r2SCAN predicts that GaCo<sub>6</sub>MgGe<sub>5</sub> (P-6m2) has a density of 7.91 g/cm³, an energy above competing phases of 52 meV/atom, a cohesive energy of 4.11 eV/atom and a states at Fermi level of 0.29 per eV per atom. r2SCAN predicts that Be<sub>8</sub>Ni<sub>4</sub>Co (R-3m) has a density of 5.51 g/cm³, an energy above competing phases of 32 meV/atom, a cohesive energy of 4.47 eV/atom and a states at Fermi level of 0.32 per eV per atom. r2SCAN predicts that Ba6Bi7O21 (R-3) has a least plasma energy over polarisations of 2.69 eV, a ratio of the second-greatest to the greatest of the three principal plasma energies of 1, a share of sunlight that a flat surface absorbs of 55 %, a transmittance of daylight through a film 10 nm thick of 88 %, a plasmonic quality −ε1/ε2 at 633 nm of 0.00 and a reflectance at 633 nm of 2 %. HSE06 gives BiLiO<sub>2</sub> (P2<sub>1</sub>/c) a theoretical least direct gap of 3.36 eV.